Simulation summary

With r2SCAN ΔSCF on r2SCAN+rVV10 geometries, we obtain for a Cl atom (in C3H9ClSbSeSi; bonded to Sb) of the adsorbed product of the step O-SbCl2* + Se(SiMe3)2 → O-SbCl(Se(SiMe3))* + SiMe3Cl (earlier: SbCl3 binds at O-H and loses Cl as HCl) on α-cristobalite SiO2(101) with 4.9 single silanols per nm² (coverage 0.61 per nm²) (remark: its lab check passed, but had no case like this; the product may have lower forms; less sure, as electrons probably drifted into a level that the hole pulls down) a core-level Cl 2p3/2 binding energy (from the vacuum level of the adsorbate-free surface, calibrated to one measured line) of 204.44 eV.
Calculations on Er:Hf₀.₅Zr₀.₅O₂ in the antipolar Pbca phase, 6.25 cation% Er, with compensating V_O on 1.56% of O sites (epitaxially strained to the (001) plane of the polar phase at 0% biaxial strain, in its own lowest-energy orientation, single Hf₁₅Zr₁₅Er₂O₆₃ SQS) with LDA (remark: not checked against measurements) yield an energy relative to the polar Pca21 film of -10.7 meV per formula unit.